F-terminated m-HfO2(-111) (18.3 F nm⁻²), etch step *HfF4 + *O + HF(g) + HF(g) → *HfF4-F + *O-H + HF(g) (HF splitting its H-F bond over HfF4 and O, with a second HF as the proton's relay), at a site where one Hf atom starts bonded to O at 1.96, O at 1.98, O at 2.22, F at 2.01, F at 2.05, F at 2.14, F at 2.34 Å, 1.31 nm² cell by ωB97M-V//r²SCAN+rVV10 (remark: not checked against measurements; a better way to the gas may need less; the surface is metastable, as it has a lower form) → overall barrier including desorption (largest rise from any state to a later one) 1.81 eV